Simulation summary

We ran GGA-PBEsol on tetragonal Al₂Co (space group I4/mmm, no. 139) (remark: without LO-TO splitting) and found that its highest-frequency Γ mode without LO–TO splitting is 468 1/cm.
We ran MACE-MPA-0 (machine-learned potential) on hexagonal GeIrTi (space group P-62m, no. 189) (remark: without LO-TO splitting) and found that its highest-frequency Γ mode without LO–TO splitting is 257 1/cm.